Calculated properties

Q: What does r²SCAN give for Ca2FeIr3Si4 (space group P-4m2)?
A: The Bader volume averaged over Ca sites is 12.4 Å^3, the Bader volume averaged over Fe sites is 13.7 Å^3, the Bader volume averaged over Ir sites is 26.0 Å^3 and the Bader volume averaged over Si sites is 12.2 Å^3.

Task: estimate the r²SCAN result for TaFePd₆ (space group No. 123).
Answer: tantalum 5d occupation number per atom 3.6, occupied Ta 5d band center relative to the Fermi level -3.70 eV, iron 3d occupation number per atom 6.3, occupied Fe 3d band center relative to the Fermi level -4.18 eV, palladium 4d occupation number per atom 9.3 and occupied Pd 4d band center relative to the Fermi level -3.50 eV

Q: What does r²SCAN give for SrCa₅Ga₆ (space group No. 65)?
A: The gallium 4s occupation number per atom is 1.6, the occupied Ga 4s band center relative to the Fermi level is -5.83 eV, the gallium 4p occupation number per atom is 2.7 and the occupied Ga 4p band center relative to the Fermi level is -1.42 eV.

Task: estimate the r²SCAN result for BaCa7Mg5 (space group Imm2).
Answer: bulk modulus K 22 GPa

Task: estimate the r2SCAN+U result for CrV3O8 (space group Cm).
Answer: elastic constant C46 -4.8 GPa

Task: estimate the HSE06 result for Na₂TbYSe₄ (space group No. 10) (remark: 4f levels left out).
Answer: calculated band gap Eg 2.63 eV

Q: What does HSE06 give for MnZrTaO₆ (space group No. 102)?
A: The calculated smallest direct gap is 2.83 eV and the calculated band gap including spin-orbit coupling is 2.79 eV.

Task: estimate the r²SCAN result for Gd2Ti3Ge4 (space group Pnma).
Answer: average Bader charge of Gd 1.40 e, average Bader charge of Ti 1.22 e and average Bader charge of Ge -1.61 e